Computed values

Crystal	Space group	Functional	Sommerfeld constant γ [mJ/(mol K²)]
AlB2-type tantalum diboride	-	PBEsol with the coupling to phonons	4.20
LiC<sub>5</sub>	No. 65	PBEsol with the coupling to phonons	3.08